DFT results

Crystal, Space group, Case, Functional, Remark, Classical capture barrier from the configuration-coordinate curves (electron capture at charge +2) [eV]
monoclinic HfO2, P21/c, "Br on O's site, on the O site with 3 Hf neighbours at a mean 2.08 Å, net spin 1 μB at charge +2 and 0 μB at charge +1", DFT-r2SCAN, "it has rearranged away from the named sites; one charge is never the lowest (negative U); from an extrapolated curve; such barriers missed their lab check, and real ones can be far lower", 1.93